First-principles data

We ran DFT (r2SCAN) on Ba2MnSe2F2 (space group P-4m2) and found that its V$_{zz}$(Ba) is -2.14 ×10²¹ V/m², its barium electric field gradient (EFG) asymmetry parameter is 0.23, its Ba NQCC (absolute value) is 12.2 MHz, its Ba NQR frequency ν$_{NQR}$ (highest line) is 6.17 MHz, its V$_{zz}$(Mn) is 1.19 ×10²¹ V/m² and its manganese electric field gradient (EFG) asymmetry parameter is 0.00. We ran DFT (r2SCAN) on LiVSeS (space group P6$_3$mc) and found that its average partial charge on lithium by Bader partitioning is 0.89 e, its average partial charge on vanadium by Bader partitioning is 1.39 e, its average partial charge on selenium by Bader partitioning is -1.04 e and its average partial charge on sulfur by Bader partitioning is -1.23 e. We ran DFT (r2SCAN) on Nb$_4$FeRu$_5$ (space group C2/m) and found that its shear modulus G is 91.2 GPa, its elastic modulus is 242 GPa, its Poisson ratio is 0.33, its calculated density is 10.2 g/cc, its hydrostatic bulk modulus is 235 GPa and its universal anisotropy is 0.32. We ran r²SCAN+rVV10 on Sr$_2$CaMgSe$_4$ (space group P2/m) and found that its electron DOS mass m$_{de}$ is 0.61 m_0, its effective DOS N$_c$ (T = 300 K) is 1.2e+19 per cm³, its energy separation between the two lowest conduction bands is 0.08 eV, its hole effective mass m$_p$* is 0.74 m_0, its m*$_{DOS}$,h is 0.76 m_0 and its N$_V$ (300 K) is 1.7e+19 per cm³. We ran r²SCAN+rVV10 on K$_2$SrSnSe$_4$ (space group I-42m) and found that its cell volume per atom is 29 Å³ per atom. We ran r²SCAN+rVV10 on NiMnSe2 (space group P4/mmm) and found that its Mn NQCC (absolute value) is 1.78 MHz and its Mn NQR frequency ν$_{NQR}$ (highest line) is 0.533 MHz. When CsPbDyI$_6$ (space group P312) is calculated with r²SCAN+rVV10 (remark: 4f levels left out), the energy above the ground-state hull is 46 meV atom⁻¹, the calculated density is 4.68 g/cc and the heat of formation with spin-orbit effects included is -1.298 eV/atom. When Sr$_2$Pt(OH)$_8$ (space group P2$_1$/c) is calculated with hybrid DFT (HSE06), the calculated E$_g$^dir is 4.60 eV, the calculated band gap including spin-orbit coupling is 4.56 eV and the calculated E$_g$^dir (with SOC) is 4.56 eV.